{"formula": "(Mg, Si)-codoped GaN in the rocksalt structure (12.5% and 12.5% of cation sites, respectively)", "case": "stress-free, one quasi-random Ga36Mg6Si6N48 cell", "xc": "r2SCAN+rVV10", "volume/cation [Å3]": 18.36}
{"formula": "bare Ru(0001) slab", "case": "inhibitor layer of HCOOH (bound by HCOOH → CHO2* + ½ H2), 1.57 nm² cell", "xc": "optB88-vdW//r2SCAN+rVV10", "remark": "r2SCAN+rVV10 missed its lab check on layers' densities and losses", "saturation coverage θ_sat (filled until no sites remain or further molecules gain over 1.2 eV less than the first) [molecules per nm²]": 7.6}
{"formula": "niobium monoarsenide", "sg": "I4_1md", "case": "suspended (001)-oriented film, 1.77 nm in thickness,, 12 atomic layers, unlike faces with the top one Nb-terminated", "xc": "r2SCAN", "remark": "magnetic here, unlike the bulk, perhaps spuriously", "largest atomic moment, m_max [Bohr magnetons]": 1.23, "lowest site magnetic moment (largest moment taken as positive) [Bohr magnetons]": -0.05, "sum of local magnetic moments per 12-atom cell [Bohr magnetons]": 1.26}
{"formula": "isolated neutral Sc–Fe diatomic system", "case": "lowest electronic state found, head-on collision, by centre-of-mass energy", "xc": "scalar-relativistic ωB97M-V", "remark": "not checked against measurements", "minimum interatomic separation R_min in a collision at 1 eV [Å]": 1.593, "minimum interatomic separation R_min in a collision at 3 eV [Å]": 1.464, "minimum interatomic separation R_min in a collision at 10 eV [Å]": 1.281, "minimum interatomic separation R_min in a collision at 30 eV [Å]": 1.104, "minimum interatomic separation R_min in a collision at 100 eV [Å]": 0.883, "minimum interatomic separation R_min in a collision at 300 eV [Å]": 0.690}
{"formula": "zincblende SiGe", "sg": "F-43m", "case": "substitutional manganese on the silicon site, an ordered alloy, net spin 2 μB at charge +1 and 3 μB at charge 0", "xc": "r2SCAN + one-dimensional multiphonon theory with HSE06 coupling", "remark": "may be a broken-symmetry spin state; one charge would lose its carrier to a band; such values missed their lab check badly, and real capture can be far faster", "σp(T = 300 K) for direct multiphonon capture of a hole at a defect of charge 0 [cm²]": 1.1e-17}
{"formula": "initially bare Al(110), after adsorbing 13.3 O per nm²", "case": "0.90 nm² cell", "xc": "r2SCAN+rVV10", "remark": "a rebuilt layer, which a real surface needn't reach", "average net charge from Bader analysis per added O atom coordinated by 3 Al and located over 0.6 Å lower than at least one of them [e]": -1.78, "average O-Al bond length for added O bonded to 3 Al (at least one of them more than 0.6 Å above the O) [Å]": 1.804}
{"formula": "amorphous oxide with a metal composition of In:Ga:Zn = 3:2:1", "case": "In atom (neighbours O at 2.09, 2.18, 2.19, 2.25, 2.30 and 2.37 Å; nearest metal Ga at 3.03 Å; 3.36 Å from the defect) at an O vacancy (charge +1; the missing O was bonded to 1 In, 1 Ga and 1 Zn; nearest metals In at 2.2 Å, Ga at 2.5 Å, Zn at 2.6 Å, Zn at 2.7 Å and In at 3.4 Å)", "xc": "HSE06 on r2SCAN geometries", "remark": "a learned potential made the glass; it may ionize in a larger cell; this form is never the stable one in HSE06", "site-projected s spin magnetisation (PAW sphere) [electrons]": 0.010, "p spin population ρp inside the atom's PAW sphere [electrons]": 0.001, "l = 2 spin population in the atom's PAW augmentation sphere [electrons]": 0.000}
{"formula": "monoclinic gallia", "case": "complex of substitutional aluminum on the gallium site and substitutional fluorine on the oxygen site, charge +1, on the Ga site with 6 O at 1.94 to 2.07 Å and the O site with 3 Ga at 1.84 to 1.94 Å", "xc": "r2SCAN", "3-atom average of the O net atomic charge (Bader) at 2.1 Å from the defect center [e]": -1.39, "O Bader charge (one atom, 2.2 Å from the defect center) [e]": -1.40, "Ga Bader charge (one atom, 2.6 Å from the defect center) [e]": 1.99, "Ga Bader charge (one atom, 2.7 Å from the defect center) [e]": 1.94, "O Bader charge (one atom, 2.9 Å from the defect center) [e]": -1.40, "O Bader charge (one atom, 3.0 Å from the defect center) [e]": -1.29}
{"formula": "amorphous HfO2 on amorphous In3GaZn2O8", "case": "O atom (bonded to 3 Hf at 2.00 to 2.21 Å; 0.3 Å from the defect's centre; 4.3 Å into the amorphous HfO2 from the interface) at an O vacancy (charge +2; 4.4 Å into the amorphous HfO2 from the interface) in a stack", "xc": "r2SCAN ΔSCF on HSE06 geometries", "remark": "atoms' shifts narrowly missed their lab check; one small model of the interface; includes a wider rearrangement of the stack; atoms move off their sites; the defect has rebonded away from its first site; includes this model's interface dipole", "O 1s XPS peak shift toward higher binding energy from the average position inside the amorphous In3GaZn2O8 before the defect is introduced [eV]": 0.36}
{"formula": "complexation of aqueous [Zr(OH)4(H2O)2] by H4SiO4 to form [Zr(H3SiO4)(OH)3(H2O)2] with loss of H2O", "case": "ligand, in any protonation state: silicate", "xc": "PBE0-D3(BJ)/SMD//B3LYP-D4 with 12 explicit outer waters", "remark": "not checked against measurements, and ωB97M-V/SMD's mean absolute error on binding constants is 1.8 log units", "log10 equilibrium constant (25 °C)": 5.0}
{"formula": "GaN(0001) surface with 75% of the surface Ga sites terminated by NH2 and 25% by NH3", "case": "band of the umbrella of NH3 bonded to Ga (3 modes per cell), 1.0 nm² cell", "xc": "rev-vdW-DF2", "remark": "not checked against measurements; the slab has an unscreened polarization field", "infrared intensity per cell for polarization perpendicular to the surface [km/mol]": 91}
{"formula": "aqueous SiF3-OSi(OH)F2 + OH⁻ reaction (Si–O cleavage, SiO2 cluster model)", "case": "3 further explicit waters, etchant at 1 mol/L, associative path", "xc": "r2SCAN-D4/SMD//B3LYP-D4", "remark": "this method missed its lab check; the change with temperature is unreliable", "log10 of the Eyring rate constant per bond (s⁻¹) at 80 °C and 1 M etchant": 4.6}